Calculated properties

compound	space group	case	method	remark	result
orthorhombic NiSi	Pnma, orthorhombic	freestanding 1.28-nm-thick (100)-oriented thin film, 20 atomic layers thick, terminated on each side by Si 0.87 Å above the next Ni plane before relaxation, ordered top-side N adsorption at 5.4×10¹⁴ atoms/cm², [010] transport at 300 K	RPBE on rescaled r2SCAN geometries	not checked against measurements; partly reconstructed from the ideal cut; functionals differ widely on its moments	ballistic conductance per width 8.54 G₀/nm; ballistic conductance per cross-sectional area 0.509 ×10¹⁵ S/m²; ratio to the bulk's ballistic conductance per area 0.904; ratio to the bulk's conductivity (at the same constant relaxation time) 0.468; ratio to the clean film's ballistic conductance (along the same crystal direction) 0.986
HfO2(-111) (monoclinic, hydroxylated, 2.3 terminal OH + 2.3 bridging OH + 2.3 H2O per nm²)	-	surface Hf atom (bonded to 6 O, and to O of the adsorbate; 2.0 Å below the adsorbate-free surface's top heavy atom) beside intact adsorbed Mo(CO)6, surface concentration Γ = 0.76 nm⁻²	PBEsol ΔSCF on r2SCAN+rVV10 geometries	its lab check passed, but had no case like this; its calibration, in a metal, may not carry over; less sure for a transition metal in a compound	core-level Hf 4f7/2 binding energy (from the vacuum level of the adsorbate-free surface, calibrated to one measured line) 20.80 eV